Calculated properties

According to DFT (LDA), the yttrium carbide Y3C2 (R-3m, rhombohedral) (remark: without LO-TO splitting) has a top zone-centre optical mode of 530 cm^-1.
At the DFT (r2SCAN) level, Al3CuGaInO8 (R3m, rhombohedral) shows a formation enthalpy of -2.45 eV atom⁻¹.
At the hybrid DFT (HSE06) level, the iron boride FeB (P-6m2, hexagonal) (+2.25% biaxial strain parallel to (11-20), zero out-of-plane strain) (remark: without LO-TO splitting) shows a top zone-centre optical mode of 589 cm^-1.
According to hybrid DFT (HSE06), the barium strontium niobium oxide Ba3SrNb2O9 (P-3m1, trigonal) has a computed smallest direct gap of 4.504 eV.